Computed values

Crystal  Space group  System  Functional  Remark  Result
alpha-AlF$_3$ (01$\bar{1}$2), 6-fold coordinated site  -  reaction Al* + PMe3(g) → Al(PMe3)* at a top Al atom (originally bonded to 6 F), simulation cell with a 1.92 nm² cross-section parallel to the surface  r2SCAN+rVV10  not checked against measurements; a state may be metastable  ligand uptake energy (negative = exothermic) -1.83 eV
uncovered monoclinic HfO$_2$ ($\bar{1}$11)  -  etch step *HfBr + HBr(g) → *HfBr-Br + H (on 1 O), where Br is shared with Hf (HBr splitting its H-Br bond; once the site has reacted with 1 HBr), simulation cell with a 1.31 nm² cross-section parallel to the surface  HSE06-D3(BJ)//r2SCAN+rVV10  not checked against measurements  ΔE$_{ads}$ before reaction (negative if bound) -0.81 eV
gaseous silicon tetrabromide (SiBr4)  -  Si atom (bonded to 4 Br), isolated molecular species  all-electron r2SCAN ΔSCF on r2SCAN+rVV10 geometries  -  XPS chemical shift of Si 2p3/2 vs. Si bonded to 4 H in SiH$_4$(g) 2.33 eV
Si$_2$H$_6$(ads) → SiH$_3$SiH$_2$(ads) + H(ads) on MoSi$_2$(112) (tetragonal, Si termination, Cl precoverage 4.8 nm⁻²)  -  1.24 nm² of surface per periodic cell  harmonic transition-state theory on r2SCAN+rVV10//rev-vdW-DF2  the same calculation in rev-vdW-DF2 missed its lab check on clean surfaces' barriers; the surface itself rearranges; the layer rearranges into a higher form than its reference, and a lower one may exist; only an estimate, as no saddle converged  200 °C forward rate constant, log10(k/s⁻¹) 9.4; 300 °C forward rate constant, log10(k/s⁻¹) 9.8; 400 °C forward rate constant, log10(k/s⁻¹) 10.1; log10 of the reverse rate coefficient in s⁻¹ per surface site at 300 °C, for unit coverages of the reacting species 5.2
α-cristobalite SiO2(101) with 4.9 single silanols per nm²  -  O atom (in C4H11O2Si; bonded to C and Si; accepting an H bond from O) of the adsorbed product of the step O-Si(nPr)(OMe)2* + H2O → O-Si(nPr)(OH)(OMe)* + MeOH (earlier: Si(nPr)(OMe)3 binds at O-H and loses OMe as MeOH), coverage 0.61 per nm²  r2SCAN ΔSCF on r2SCAN+rVV10 geometries  not checked against measurements; the product may have lower forms  core-level O 1s binding-energy shift (relative to O bonded to C and Si in gaseous Si(nPr)(OMe)3) 0.31 eV
the gas-phase abstraction SiH(N(CH3)2)3 + O → SiH(N(CH2)(CH3))(N(CH3)2)2 + OH  -  -  PW6B95-D3(BJ)//ωB97X-D3(BJ)  -  ΔH$_r$(T = 298 K) -52.6 kJ/mol
monoclinic ZrO2  P21/c  Be on Zr's site, charge 0  r2SCAN  metastable, as the same atoms form a lower defect  Zr Bader charge (one atom, 3.1 Å from the defect center) 2.65 e; Zr Bader charge (one atom, 3.2 Å from the defect center) 2.66 e; 2-atom average of the O net atomic charge (Bader) at 3.4 Å from the defect center -1.29 e; O Bader charge (one atom, 3.5 Å from the defect center) -1.30 e; 2-atom average of the Zr net atomic charge (Bader) at 3.6 Å from the defect center 2.66 e; Zr Bader charge (one atom, 3.7 Å from the defect center) 2.66 e
surface reaction CH$_3$C(CH)OH_ads → CH$_3$C(CH)O_ads + H_ads on RuAl(110), Al/Ru termination  -  -  r2SCAN+rVV10//rev-vdW-DF2  not checked against measurements; the slab's lower magnetic state isn't used  reaction energy relative to isolated adsorbed species, without coadsorbate interactions -1.03 eV